MoSi2 [I4/mmm], interstitial cobalt diffusion
functional: RPBE on r2SCAN geometries
remark: not checked against measurements; may not be converged with the cell's size
transition-state solution energy of Co, highest saddle, vs. elemental bulk Co: 5.32 eV

tetragonal (P42/nmc) ZrO2 with Y on 12.5% of the cation sites and compensating vacancies on 3.12% of the O sites, clamped to the polar phase's (001) plane at 0% biaxial strain, in its own lowest orientation, one quasi-random Zr28Y4O62 cell
functional: r2SCAN+rVV10
remark: the tetragonal cell is distorted, and is tetragonal only on average
ECN of Y: 7.5
mean Y bond length: 2.332 Å
ECN of Zr: 6.5
mean Zr bond length: 2.152 Å
ECN of O: 3.4
mean O bond length: 2.169 Å

fluorinated wurtzite ZnO(10-10), with 11.9 F per nm², surface F atom (bonded to Zn, and to Al of the adsorbate; 0.1 Å above the adsorbate-free surface's top heavy atom) beside reacted AlCl3 (split into AlCl2 (on F and O) and Cl (on Zn)), coverage 0.75 per nm²
functional: HSE06 ΔSCF on r2SCAN+rVV10 geometries
remark: its lab check passed, but had no case like this; the surface is metastable, as it has a lower form; other products may be lower
F 1s core ionization energy (relative to the vacuum level of the surface with no adsorbate, calibrated using one experimental peak): 692.46 eV

HfZrO4 [Pc], La on Hf's site next to N on O's site, polar orthorhombic phase, Hf and Zr in alternate (001) planes, charge +2, on the O site with 2 Hf at 2.12 to 2.24 Å and 2 Zr at 2.15 to 2.26 Å
functional: DFT (r2SCAN)
net Bader charge of one oxygen atom located 2.8 Å from the centre of the defect: -1.37 e
net Bader charge of one oxygen atom located 2.9 Å from the centre of the defect: -1.34 e
3-atom average of the O net atomic charge (Bader) at 3.0 Å from the defect center: -1.33 e
net Bader charge of one zirconium atom located 3.2 Å from the centre of the defect: 2.64 e
net Bader charge of one oxygen atom located 3.4 Å from the centre of the defect: -1.30 e
net Bader charge of one oxygen atom located 3.5 Å from the centre of the defect: -1.28 e

monoclinic HfO2 [P21/c], W on Hf's site next to a vacancy of Hf, net spin 2 μB at charge +2 and 1 μB at charge +1
functional: HISS
remark: the same atoms are lower as another defect; the pair isn't bound at some charges; this method missed its lab check
double donor level (+1/+2) above Ev: 1.50 eV
double donor level (+1/+2) below Ec: 5.08 eV

H-covered Ge(111), reaction GaCH3(g) + H* → GaH(CH3)* (insertion in a surface bond) at a surface Ge atom, 1.25 nm² cell
functional: transition-state theory on r2SCAN+rVV10
remark: not checked against measurements
base-10 logarithm of the per-site rate (s⁻¹, per free site) of barrier crossing from the gas at 1 Torr and 300 °C: 0.6
base-10 logarithm of the per-site rate (s⁻¹, per free site) of barrier crossing from the gas at 1 Torr and 400 °C: 0.9
base-10 logarithm of the per-site rate (s⁻¹, per free site) of barrier crossing from the gas at 1 Torr and 500 °C: 1.1
base-10 logarithm of the rate constant (s⁻¹) at 300 °C, with the adsorbed state as the initial state: 8.3
base-10 logarithm of the rate constant (s⁻¹) at 400 °C, with the adsorbed state as the initial state: 8.8
base-10 logarithm of the rate constant (s⁻¹) at 500 °C, with the adsorbed state as the initial state: 9.2

initially bare 4H-SiC(11-20) after adsorption of 7.5 Br per nm², reaction 1/2 Br2(g) → Br(surface), 1.07 nm² surface cell
functional: HSE06//r2SCAN+rVV10
remark: r2SCAN+rVV10 missed its lab check on metals
mean reaction energy between zero coverage and this coverage: -1.52 eV
mean differential reaction energy over the coverage step from 3.7 per nm² to this coverage: -1.39 eV

theta-Al2O3 (-201) slab model (space group C2/m, 6 cation layers, no substrate), planes indexed in a 11.8 × 2.9 × 5.6 Å lattice, (2×1) surface mesh, loading of 2 H2O/41 Å² on each face
functional: r2SCAN+rVV10
remark: not checked against measurements; sensitive to the arrangement of H; the k-mesh can miss a band edge
electron affinity E_vac − EC (bulk EC, avg. of both faces): 2.48 eV